{"formula": "EuAgP", "sg": "No. 194", "xc": "r²SCAN+U", "mean spins with what they induce (Eu) [μB]": 6.99}